DFT results

crystal  space group  system  method  result
W₃ReS₈  Pmm2, #25  +1.2% uniaxial strain along [001]  LDA  density of electronic states g(E) within roughly 0.4 eV on either side of the Fermi level 0.219 states/eV per atom
CTe<sub>3</sub>Se  Cm  at the lattice parameters of CTe<sub>3</sub>S  LDA  density of electronic states g(E) within roughly 0.2 eV on either side of the Fermi level 0.289 states/eV per atom
Si<sub>7</sub>C<sub>4</sub>Ge<sub>3</sub>  R3m  under biaxial strain of -1.5% in the (0001) plane  GGA-PBE  density of electronic states g(E) within roughly 0.4 eV on either side of the Fermi level 0.248 states/eV per atom; strain energy 4.251 meV atom⁻¹; average in-plane normal stress (+ tensile, − compressive) -2.808 GPa
K<sub>3</sub>BrI<sub>2</sub>  P4/mmm  -  GGA-PBEsol  bulk modulus B<sub>0</sub> 16 GPa